First-principles data

Al(110) slab, initially bare, with Cl surface coverage of 4.4 atoms per square nanometre, 0.90 nm^2 surface supercell / r²SCAN+rVV10 (remark: from a provisional projection) / mean ICOHP per Cl-Al bond, added Cl with 2 Al neighbors: -4.01 eV / mean ICOBI per Cl–Al bond, added Cl with 2 Al neighbors: 0.50